Si0.5Ge0.5(100) with OH on each dimer's Si and H on its Ge, alternating sides along the row, recoil ejection of GeH from the surface, GeH with 3 Ge-Si bonds to the surface given a translational kick straight out along the normal, its Ge starting 2.14 Å under the highest atom, in a 1.22 nm² cell at 0 K; HSE06 on r²SCAN geometries (remark: not checked against measurements); single-point removal energy of neutral GeH with no geometry optimization: 6.46 eV
rearranged form of amorphous Al2O3 with OH, recoil ejection of H from the surface, kick along the outward normal to the H atom, which has 1 H-O bond to the surface and is outermost, 1.11 nm² cell at 0 K; RPBE on r²SCAN geometries (remark: not checked against measurements; a learned potential made the glass); unrelaxed removal energy of neutral H (all atoms fixed): 5.23 eV
(111) surface of aluminum, initially bare, with 21.8 oxygen atoms added per square nanometer, recoil ejection of O from the surface, outermost surface O, 3-fold coordinated to Al, kicked straight out along the normal, lateral cell area 0.83 nm², 0 K; r²SCAN+rVV10 on r²SCAN geometries (remark: the same calculation in r2SCAN missed its lab check on differences between elements' cohesive energies); unrelaxed removal energy of neutral O (all atoms fixed): 9.63 eV
(110) surface of copper, initially bare, with 16.7 sulfur atoms added per square nanometer, recoil ejection of S from the surface, outermost surface S, 4-fold coordinated to Cu, kicked straight out along the normal, lateral cell area 0.72 nm², 0 K; PBEsol on r²SCAN geometries (remark: the same calculation in r2SCAN missed its lab check on differences between elements' cohesive energies); unrelaxed removal energy of neutral S (all atoms fixed): 5.55 eV
(100) surface of molybdenum, initially bare, with 1.3 nitrogen atoms added per square nanometer, recoil ejection of Mo from the surface, kick along the outward normal to Mo, 9 Mo-Mo and 1 Mo-N bonds to the surface, 0.60 Å below the highest atom, 0.79 nm² cell at 0 K; r2SCAN (remark: this method missed its lab check on differences between elements' cohesive energies; r2SCAN probably overstates the slab's magnetism); unrelaxed removal energy of neutral Mo (all atoms fixed): 6.51 eV
initially bare Ge(100), with buckled dimers (p(2×2)), then modified (added HBr: 1.6 per nm²), recoil ejection of Br from the surface, kick along the outward normal to the Br atom, which has 1 Br-Ge bond to the surface and is outermost, 1.28 nm² cell at 0 K; RPBE on r²SCAN geometries (remark: the same calculation in r2SCAN missed its lab check on differences between elements' cohesive energies); unrelaxed removal energy of neutral Br (all atoms fixed): 2.95 eV
reconstructed clean m-HfO2(001) surface, subsequently with S substituted for O at 2.8 nm⁻², recoil ejection of Hf from the surface, Hf launched straight out along the surface normal, 4×Hf-O + 2×Hf-S bonds, 1.16 Å under the highest atom, A = 1.06 nm², T = 0 K; r2SCAN (remark: not checked against measurements); unrelaxed removal energy of neutral Hf (all atoms fixed): 21.90 eV
initially bare Si(100), with buckled dimers (p(2×2)), then modified (added H: 6.8 per nm²), recoil ejection of SiH from the surface, kick along the outward normal to the group SiH as a whole, which has 3 Si-Si bonds to the surface and whose Si lies 1.40 Å below the highest atom, 1.18 nm² cell at 0 K; r2SCAN (remark: this method missed its lab check on differences between elements' cohesive energies); single-point removal energy of neutral SiH with no geometry optimization: 7.10 eV